Computed values

zincblende boron nitride, defect pair of Mg at the B position and O at the N position (Mg_{B}–O_{N}); PBE0; pairing energy for Mg_{B}[-] + O_{N}[+] ⇌ (Mg_{B}-O_{N})[0] (positive = bound): 1.94 eV
rock-salt VN (Fm-3m), dilute Ru solute; r²SCAN (remark: it replaces V; with a chemical potential of -1.42 eV for the replaced atom); solution energy relative to the elemental solute: 2.66 eV
Mg5CdS6 (C2/m, no. 12), F at the S position (F_{S}), 4i site, fractional coordinates 0.24, 0, 0.76, growth regime where this defect forms most readily; r2SCAN with HSE06 band edges; defect formation energy at mid-gap: 0.88 eV
wolframite-type scandium orthoniobate, Ti at the Nb position (Ti_{Nb}); r2SCAN with HSE06 band edges (remark: further charges may be stable); zero-phonon line (ZPL) for electron capture at q = 0: 4.08 eV; relaxation energy E_rel (electron capture, initial charge 0): 1.17 eV; average phonon energy for electron capture in charge state 0: 56 meV; lower bound on the Huang–Rhys factor S for electron capture in charge state 0: 21.1; classical barrier height Eb for radiationless electron capture at defect charge 0: 1.80 eV; peak photon energy emitted if electron capture by the 0 charge state is radiative: 2.91 eV